First-principles data

- amorphous InGaZnO4 cooled from the melt at 270 K/ps, O atom (bonded to 2 In and 1 Ga; 3.14 Å from the defect) at an O vacancy (charge 0; the missing O was bonded to 2 In and 2 Zn; nearest metals Zn at 1.5 Å, Zn at 1.9 Å, In at 1.9 Å, In at 2.4 Å and Ga at 3.5 Å): r2SCAN (remark: not checked against measurements; a learned potential made the glass; with the core hole its sign may differ) O 1s binding energy shift without final-state effects, relative to the O average in the defect-free film -0.68 eV, initial-state O 1s core-level shift (CLS) from the same atom's binding energy in the pristine structure 0.13 eV
- α-cristobalite SiO2(101) with 4.9 NH2 per nm², band of the wag of NH2 bonded to Hf and Si (one mode per cell) at the reacting site after the step N-H* + Hf(NEtMe)4 → N-Hf(NEtMe)3* + HNEtMe, 1.6 nm² cell: r2SCAN+rVV10 (remark: not checked against measurements; one of several forms of this termination; the product may have lower forms) I_IR per cell (E ⊥ surface) 19 km/mol
- the reaction cyclo[CH(O)CHCHCHCH]* → (Cp)* + O* on Ru(10-11): rev-vdW-DF2 (remark: not checked against measurements) reaction energy E_rxn, non-interacting separate adsorbates -1.26 eV